Computed values

compound	symmetry	system	method	remark	surface energy [J/m²]
tetragonal ZrBi	P4/nmm	(110)-oriented surface, slab thickness = 11.2 Å	PBEsol	-	0.8
antifluorite dimagnesium carbide	-	(111)-oriented surface, slab thickness = 18.8 Å	LDA (VWN)	doubtful: it includes the strain energy of another functional's geometry	1.1
tetragonal DyCuOSe	P4/nmm	(100)-oriented surface, slab thickness = 3.8 Å	PBEsol	not the ground state	0.7
Sr5S4Se	C2/m	(100) surface, 12.3 Å film	LDA	doubtful: it includes the strain energy of another functional's geometry	1.3
monoclinic ScNbO4 (scandium niobate)	C2/c	(010)-oriented surface, slab thickness = 15.7 Å	MACE-MPA-0 (machine-learned potential)	doubtful: the cells may differ in a second way, such as a distortion that only some of them made, so their differences needn't come from the stated change	0.9
scheelite-type calcium molybdate	-	(001)-oriented surface, slab thickness = 5.7 Å	SevenNet-l3i5 (machine-learned potential)	-	0.4
HfNiSi	R-3m	(10-11) surface, 7.0 Å film	HSE12s	doubtful: it includes the strain energy of another functional's geometry	2.1
orthorhombic LuSeO3Cl	Pnma	(010)-oriented surface, slab thickness = 10.2 Å	r2SCAN	-	0.5
monoclinic BiTeS	C2/m	(001)-oriented surface, slab thickness = 22.5 Å	BLYP	doubtful: it includes the strain energy of another functional's geometry	0.1
orthorhombic La2PtPd2	Immm	(100)-oriented surface, slab thickness = 12.4 Å	HSE06	doubtful: it includes the strain energy of another functional's geometry	1.2
TiGeO4	C2/m	(100) surface, 9.3 Å film	HSE06	-	1.2
tetragonal CaIr2SiGe	P4/nmm	(100)-oriented surface, slab thickness = 8.3 Å	r2SCAN+D3(BJ)-ATM	-	1.6